Computed values

When CN(ads) → C(ads) + N(ads) on Rh(100) is calculated with rev-vdW-DF2, the C-N distance in the transition state (breaking bond) is 1.87 Å, the magnitude of the transition state's imaginary frequency (rigid slab) is 384 cm-1, the net Bader charge on the adsorbate in the transition state is -0.95 e and the zero-point correction to the forward barrier is -0.05 eV.
We ran rev-vdW-DF2 on CH$_2$N* → CH$_2$* + N*, Al/Cu-terminated η2-CuAl(001), axes b < c < a (remark: a structure isn't fully relaxed) and found that its C-N distance in the transition state (breaking bond) is 2.47 Å, its magnitude of the transition state's imaginary frequency (rigid slab) is 203 cm-1, its net Bader charge on the adsorbate in the transition state is -2.41 e and its zero-point correction to the forward barrier is -0.13 eV.